DFT results

r²SCAN+SOC run on CdHg3Tl4Cl4 (space group I-42m) (remark: doubtful: it includes the strain energy of another functional's geometry) finished: ΔH_mix relative to HgTlCl (P4/nmm) and CdTlCl (P4/nmm) = -4.971 meV per atom